Simulation summary

formula; symmetry; system; theory; result
NaC₄N₃; P-1; -; r2SCAN meta-GGA; net moment 0.00 μB per atom
CaBeB; P-6m2; -; r2SCAN+rVV10; computed band gap 0.00 eV
Ta8Al; I4/mmm; wavelength: 633, thickness: 10; PBE, from the optical spectrum; plasma energy of the free electrons 4.39 eV
ZrZnGa₂; P4/mmm; -; DFT (PBEsol); resistivity at 300 K of a square wire 8 nm wide 25.0 μΩ cm
V2Pd; P4/nmm; -; r2SCAN meta-GGA; net moment 0.00 μB per atom
RbAgCrO₄; P3m1; -; r2SCAN+rVV10; "density 4.71 g/cm³; energy above competing phases 43 meV/atom; cohesive energy 4.39 eV/atom"
HgMo₃Te₂Se₄; P-6m2; -; r2SCAN meta-GGA; electronic permittivity 12.70
SrOBr₂; R3m; -; r2SCAN meta-GGA; "density 3.81 g/cm³; energy above competing phases 98 meV/atom; cohesive energy 3.55 eV/atom"
Sr2CuAsF2; P63/mmc; -; r2SCAN meta-GGA; "density 5.01 g/cm³; energy above competing phases 53 meV/atom; cohesive energy 4.56 eV/atom"
L12 ZrRh₃; Pm-3m; -; phonons alone in r2SCAN, at 300 K; mean free path of electrons at 300 K in r2SCAN 7.3 nm
CuSi₂P₃; Cmc2₁; -; HSE06 hybrid DFT; computed band gap 1.37 eV
AsSBr; Ama2; -; optB86b-vdW; density 3.46 g/cm³